{"compound": "Cr1 Cs1 O6 Os1", "space_group": "P312", "method": "HSE06", "theoretical lowest direct bandgap [eV]": 1.24, "theoretical E_g^SOC [eV]": 1.13}
{"compound": "Rh3PtSn2", "space_group": "Pmc21", "method": "r2SCAN", "bulk resistivity times mean free path along the axis where the product is largest [×10⁻¹⁶ Ω m²]": 30.1}
{"compound": "Rb3WH7", "space_group": "Fmm2", "method": "r2SCAN", "average volume per atom [A^3/atom]": 16.6}
{"compound": "Mg5InSn3", "space_group": "P63/mcm", "method": "r2SCAN", "bulk resistivity times mean free path along the axis where the product is largest [×10⁻¹⁶ Ω m²]": 22.0}
{"compound": "Ag5 Au6 Ga1", "space_group": "Immm", "method": "r2SCAN", "average volume per atom [A^3/atom]": 17.3}
{"compound": "B12 Br12 Cs2", "space_group": "R3̄", "method": "HSE06", "theoretical lowest direct bandgap [eV]": 3.97, "theoretical E_g^SOC [eV]": 3.87}
{"compound": "Hf4PdAg", "space_group": "P4/mmm", "method": "r2SCAN", "elastic constant C11 [GPa]": 215, "elastic constant C12 [GPa]": 62.6, "elastic constant C13 [GPa]": 119, "elastic constant C33 [GPa]": 147, "elastic constant C44 [GPa]": 75.8, "elastic constant C66 [GPa]": 55.1}
{"compound": "Ti3Rh2In3", "space_group": "P-62m", "method": "r2SCAN", "bulk resistivity times mean free path along the axis where the product is largest [×10⁻¹⁶ Ω m²]": 46.2}
{"compound": "Ag1 C2 Li1", "space_group": "P6̄m2", "method": "r2SCAN", "m_e* [m0]": 0.34}
{"compound": "Sr3Cu4Ga4", "space_group": "Immm", "method": "r2SCAN", "Sr 4d partial density of states at the Fermi level per eV per Sr atom": 0.50, "Cu 3d partial density of states at the Fermi level per eV per Cu atom": 0.12, "Ga 4s partial density of states at the Fermi level per eV per Ga atom": 0.038, "Ga 4p partial density of states at the Fermi level per eV per Ga atom": 0.76}
{"compound": "Cs2TlSbF6", "space_group": "R3", "method": "r2SCAN", "average Bader volume of Cs [Å^3]": 37.3, "average Bader volume of Tl [Å^3]": 30.8, "average Bader volume of Sb [Å^3]": 17.4, "average Bader volume of F [Å^3]": 16.8}
{"compound": "YbCr2Si2", "space_group": "I4/mmm", "method": "r2SCAN", "CIELAB lightness L*": 75, "a* (CIELAB colour)": -1, "b*": 6, "metric chroma C*_ab": 7}
{"compound": "InAlTeO6", "space_group": "P-31c", "method": "r2SCAN", "electron density-of-states effective mass [m0]": 0.31, "conduction-band effective DOS at 300 K [cm^-3]": 4.2e+18, "energy separation between the two lowest conduction bands [eV]": 1.73, "effective mass of holes [m0]": 7.5, "hole density-of-states effective mass [m0]": 23, "effective density of states in the valence band at 300 K [cm^-3]": 2.7e+21}
{"compound": "Ba2 Mg2 Sr1", "space_group": "Cmmm", "method": "r2SCAN", "number of electrons in occupied 5p states per Ba atom": 6.0, "occupied Ba 5p band center relative to the Fermi level [eV]": -14.59}
{"compound": "Sb1 Sn3 Zr5", "space_group": "P6₃/mcm", "method": "r2SCAN", "absorption cross section per particle volume (C_abs/V) for a small sphere immersed in water, 400 to 700 nm [μm²/μm³]": 13, "absorption cross section per particle volume (C_abs/V) for a small sphere immersed in water, 700 to 1350 nm [μm²/μm³]": 5.1}
{"compound": "Co3 Sn4", "space_group": "R3̄m", "method": "r2SCAN", "plasma frequency [eV]": 4.04, "root mean square (RMS) electron velocity on the Fermi surface [×10⁵ m/s]": 5.41, "ρ_0λ product [×10⁻¹⁶ Ω m²]": 17.4, "minimum unscreened plasma frequency [eV]": 1.01, "highest plasma frequency ω_p in any direction [eV]": 4.89, "ρλ product along the best axis [×10⁻¹⁶ Ω m²]": 11.9}
{"compound": "Yb3 Zn11", "space_group": "Immm", "method": "r2SCAN", "enthalpy of formation [eV atom⁻¹]": -0.33}
{"compound": "As4 Nb5 Ni4", "space_group": "I4/m", "method": "r2SCAN", "average Bader volume of Nb [Å^3]": 14.9, "average Bader volume of Ni [Å^3]": 11.5, "average Bader volume of As [Å^3]": 16.9}
{"compound": "Ir1 La6 Rh2 Te3", "space_group": "C2/m", "method": "r²SCAN+rVV10", "absorption cross section per particle volume (C_abs/V) for a small sphere immersed in water, 400 to 700 nm [μm²/μm³]": 10, "absorption cross section per particle volume (C_abs/V) for a small sphere immersed in water, 700 to 1350 nm [μm²/μm³]": 7.0}
{"compound": "C3 Nb4", "space_group": "R3m", "method": "r2SCAN", "real relative permittivity (n² − k²) at 633 nm": 0.48, "imaginary part of the dielectric function at 633 nm": 24}
{"compound": "C5H5NICl", "space_group": "P-1", "method": "r²SCAN+rVV10", "electron density-of-states effective mass [m0]": 4.5, "conduction-band effective DOS at 300 K [cm^-3]": 2.4e+20, "energy separation between the two lowest conduction bands [eV]": 0.14, "effective mass of holes [m0]": 7.1, "hole density-of-states effective mass [m0]": 6.4, "effective density of states in the valence band at 300 K [cm^-3]": 4e+20}
{"compound": "La1 Re2 Si2", "space_group": "Imma", "method": "r2SCAN", "N(E_F) [per eV per atom]": 0.31}
{"compound": "Co1 Ti4 Zr1", "space_group": "C2/m", "method": "r2SCAN", "principal EFG component V_zz at the Zr site [×10²¹ V/m²]": 5.60, "(V_xx − V_yy)/V_zz at the Zr site": 0.63, "absolute value of eQV_zz/h at the zirconium nucleus [MHz]": 23.8, "frequency of the uppermost Zr NQR line [MHz]": 6.71, "principal EFG component V_zz at the Co site [×10²¹ V/m²]": 1.54, "(V_xx − V_yy)/V_zz at the Co site": 0.10}
{"compound": "Au4 Ba1", "space_group": "C2/m", "method": "r2SCAN", "CIELAB lightness L*": 76, "a* (CIELAB colour)": -2, "b*": 1, "metric chroma C*_ab": 2}
{"compound": "Ge3 Ni4 Rh1 Y2", "space_group": "P4̄m2", "method": "r2SCAN", "elastic constant C11 [GPa]": 184, "elastic constant C12 [GPa]": 100, "elastic constant C13 [GPa]": 135, "elastic constant C33 [GPa]": 188, "elastic constant C44 [GPa]": 49.8, "elastic constant C66 [GPa]": 43.4}
{"compound": "Ag5 S1 Se2", "space_group": "Imm2", "method": "r2SCAN", "reflectivity for light of wavelength 450 nm [%]": 25, "reflectivity for light of wavelength 550 nm [%]": 26, "reflectivity for light of wavelength 633 nm [%]": 23, "reflectivity for light of wavelength 650 nm [%]": 22}
{"compound": "Fe2 P2 U1", "space_group": "I4/mmm", "method": "r2SCAN", "U 6d partial density of states at the Fermi level per eV per U atom": 0.24, "U 5f partial density of states at the Fermi level per eV per U atom": 1.10, "Fe 3d partial density of states at the Fermi level per eV per Fe atom": 0.92, "P 3p partial density of states at the Fermi level per eV per P atom": 0.12}
{"compound": "Cl6 K2 Sc1 Tl1", "space_group": "R3", "method": "r²SCAN+rVV10 shifted to the HSE06 gap", "refractive index at 589 nm (E ⊥ c)": 1.78, "n_c(589 nm)": 1.76}
{"compound": "Co1 Ni1 Pt1", "space_group": "I4mm", "method": "r2SCAN", "CIELAB lightness L*": 87, "a* (CIELAB colour)": -2, "b*": 4, "metric chroma C*_ab": 4}
{"compound": "Cs2 F7 I1", "space_group": "C2/c", "method": "r²SCAN + SOC", "valence-band spin splitting Δ_v [meV]": 0.00, "coefficient α of the SOC-induced valence-band spin splitting [eV Å]": 0.00, "conduction-band spin splitting [meV]": 0.00, "spin-splitting coefficient α for conduction electrons [eV Å]": 0.00}
{"compound": "La2WTe6O18", "space_group": "P3c1", "method": "r²SCAN+rVV10", "first-neighbor distance r(W–O) [Å]": 1.78, "first-neighbor distance r(Te–O) [Å]": 1.85, "first-neighbor distance r(La–O) [Å]": 2.48}
{"compound": "defect chalcopyrite HgAl₂Se₄", "method": "r2SCAN", "bulk modulus B [GPa]": 38, "measured": "bulk modulus = 66 GPa (defect chalcopyrite, second-order Birch-Murnaghan fit, high-pressure X-ray diffraction)"}